formula, space group, case, theory, remark, result
NiGa, "Pm-3m, cubic", "cleavage along the (110) plane, both surfaces Ni–Ga terminated, initial interplanar distance 2.03 Å at the cleavage plane", r2SCAN, -, traction (at a rigid opening of 0.15 Å) 12.9 GPa; traction (at a rigid opening of 0.3 Å) 19.0 GPa; traction (at a rigid opening of 0.45 Å) 20.6 GPa; traction (at a rigid opening of 0.6 Å) 19.9 GPa; traction (at a rigid opening of 0.8 Å) 17.5 GPa; traction (at a rigid opening of 1.05 Å) 14.2 GPa
CdS (cadmium sulphide), "F-43m, cubic", "cleavage along the (110) plane, both surfaces Cd–S terminated, initial interplanar distance 2.08 Å at the cleavage plane", r2SCAN, -, traction (at a rigid opening of 1.05 Å) 7.49 GPa; traction (at a rigid opening of 1.4 Å) 5.14 GPa; traction (at a rigid opening of 1.9 Å) 2.70 GPa; traction (at a rigid opening of 2.6 Å) 1.02 GPa; traction (at a rigid opening of 3.6 Å) 0.25 GPa
ZrSi2 (zirconium disilicide), "Cmcm, orthorhombic", "cleavage along the (010) plane, C49 structure with c < a < b, both fracture faces Si-terminated, cut through a 1.53 Å interlayer gap", r2SCAN, -, traction (at a rigid opening of 1.4 Å) 14.6 GPa; traction (at a rigid opening of 1.9 Å) 5.66 GPa; traction (at a rigid opening of 2.6 Å) 1.81 GPa; traction (at a rigid opening of 3.6 Å) 0.45 GPa
Rh (rhodium metal), "Fm-3m, cubic", "(111) cleavage with Co replacing Rh atoms at the fracture plane, Co areal density 4.0 nm⁻², i.e. 1 per 4 in-plane primitive cells, uncharged cell, interlayer spacing 2.19 Å at the cut", r2SCAN, r2SCAN probably overstates the clean faces' magnetism, traction (at a rigid opening of 0.25 Å) 28.5 GPa; traction (at a rigid opening of 0.45 Å) 34.0 GPa; traction (at a rigid opening of 0.65 Å) 32.2 GPa; traction (at a rigid opening of 0.9 Å) 26.6 GPa; traction (at a rigid opening of 1.4 Å) 14.8 GPa; traction (at a rigid opening of 2.2 Å) 5.10 GPa
Cu3Pt, "Pm-3m, cubic", "cleavage along the (111) plane, L1₂, split between two mixed Cu+Pt planes spaced 2.13 Å apart", r2SCAN, -, traction (at a rigid opening of 0.15 Å) 14.7 GPa; traction (at a rigid opening of 0.3 Å) 21.8 GPa; traction (at a rigid opening of 0.45 Å) 23.8 GPa; traction (at a rigid opening of 0.6 Å) 23.1 GPa; traction (at a rigid opening of 0.8 Å) 20.3 GPa; traction (at a rigid opening of 1.05 Å) 15.8 GPa
MoSi2 (molybdenum disilicide), "I4/mmm, tetragonal", "(001) cleavage with Sb replacing Si atoms at the fracture plane, C11b structure, Sb sheet of 2.44 nm⁻² or 1 per 4 primitive surface cells, uncharged cell, fracture plane between atomic layers spaced 1.33 Å, Si outermost on each face", r2SCAN, -, traction (at a rigid opening of 2.2 Å) 3.99 GPa
Os (osmium), "P6_3/mmc, hexagonal", "cleavage along the (0001) plane, fracture between adjacent planes of atoms initially 2.16 Å apart", r2SCAN, -, traction (at a rigid opening of 0.15 Å) 32.0 GPa; traction (at a rigid opening of 0.3 Å) 45.8 GPa; traction (at a rigid opening of 0.45 Å) 49.0 GPa; traction (at a rigid opening of 0.6 Å) 47.5 GPa; traction (at a rigid opening of 0.8 Å) 42.4 GPa; traction (at a rigid opening of 1.05 Å) 34.1 GPa
Bi2O2Se (bismuth oxyselenide), "I4/mmm, tetragonal", "cleavage along the (101) plane, anti-ThCr2Si2-type structure, cut between atomic planes 1.10 Å apart, with Bi outermost on both sides", r2SCAN, -, traction (at a rigid opening of 0.15 Å) 5.32 GPa; traction (at a rigid opening of 0.3 Å) 8.43 GPa; traction (at a rigid opening of 0.45 Å) 9.93 GPa; traction (at a rigid opening of 0.6 Å) 10.3 GPa; traction (at a rigid opening of 0.8 Å) 9.87 GPa; traction (at a rigid opening of 1.05 Å) 8.52 GPa
NiAl3 (nickel trialuminide), "Pnma, orthorhombic", "cleavage along the (001) plane, cementite-type structure, axes c < a < b, cut between atomic planes 1.10 Å apart, with Al outermost on both sides", r2SCAN, -, traction (at a rigid opening of 1.05 Å) 15.9 GPa; traction (at a rigid opening of 1.4 Å) 11.2 GPa; traction (at a rigid opening of 1.9 Å) 5.38 GPa; traction (at a rigid opening of 2.6 Å) 2.12 GPa; traction (at a rigid opening of 3.6 Å) 0.67 GPa
Ga2O3 (gallium(III) oxide), "C2/m, monoclinic", "cleavage along the (101) plane, β-Ga2O3 structure, b < c < a, β = 104°, corrugated cleavage with an interlock depth of 1.27 Å, both surfaces Ga-terminated", r2SCAN, "this cut was chosen for its relaxed work, and a flat one may break fewer bonds", traction (at a rigid opening of 1.4 Å) 18.3 GPa; traction (at a rigid opening of 1.9 Å) 9.11 GPa; traction (at a rigid opening of 2.6 Å) 2.63 GPa; traction (at a rigid opening of 3.6 Å) 0.48 GPa